[PBEsol] Mn-Fe-Co compound MnFe6Co in P4/mmm: density of states within about 0.2 eV of the Fermi level = 1.010 states/eV per atom, spin polarisation near the Fermi level = 33.25 %, largest spin moment on one atom = 2.266 μB